Calculated properties

clean TiN(100) slab, surface Ti atom (bonded to 5 N, and to F of the adsorbate; 0.2 Å above the adsorbate-free surface's top heavy atom) beside the adsorbed product of the step WF6 → WF5* + F*, areal coverage of 0.86 per square nanometer
functional: r²SCAN ΔSCF on r²SCAN+rVV10 geometries
remark: its lab check passed, but had no case like this; the program warned about the relaxation's electronic state; its calibration, in a metal, may not carry over; the product may have lower forms
Ti 2p3/2 core-level binding energy relative to E$_{F}$ (calibrated against one experimental peak): 455.20 eV

pristine anatase TiO$_{2}$(101), surface Ti atom (bonded to 5 O, and to Br of the adsorbate; 0.8 Å below the adsorbate-free surface's top heavy atom) beside intact adsorbed HBr, areal coverage of 0.86 per square nanometer
functional: r²SCAN ΔSCF on r²SCAN+rVV10 geometries
remark: its lab check passed, but had no case like this; its calibration, in a metal, may not carry over; at best metastable, as a reacted form is lower; less sure for a transition metal in a compound
Ti 2p3/2 core ionization energy (relative to the vacuum level of the surface with no adsorbate, calibrated using one experimental peak): 463.32 eV